Simulation summary

| Compound | Symmetry | System | Theory | Remark | Result |
|---|---|---|---|---|---|
| clean m-ZrO2(-111) | - | surface O atom (bonded to 3 Zr, and to Hf of the adsorbate; 0.5 Å below the adsorbate-free surface's top heavy atom) beside the adsorbed product of the step Hf(NMe2)3* → Hf(NMe2)2* + NMe2* (earlier: Hf(NMe2)4 dissociates at its bond to NMe2), surface coverage 0.75 nm⁻² | r²SCAN ΔSCF on r²SCAN+rVV10 geometries | its lab check passed, but had no case like this; the product may have lower forms | O 1s core ionization energy (relative to the vacuum level of the surface with no adsorbate, calibrated using one experimental peak) 536.00 eV; O 1s CLS relative to the substrate component 0.85 eV; initial-state component of the O 1s binding energy shift with respect to the substrate line 0.79 eV; final-state component of the O 1s CLS (referenced to the substrate line) 0.06 eV |
| V2AlC | P63/mmc | Fe on Al's site | PBEsol on r²SCAN geometries | not checked against measurements | heat of solution of iron (references: bulk Fe and bulk Al) 1.17 eV |